DFT results

formula	space group	functional	largest spin moment within a sphere [μB]	mean spin splitting in the top 1 eV of filled states [eV]	mean spin splitting in the bottom 1 eV of empty states [eV]	largest spin polarisation of a current [%]	best other order less best altermagnet [meV per magnetic atom]
Y2Co2Cu	C2/c	r²SCAN	1.40	0.094	0.096	10	6.3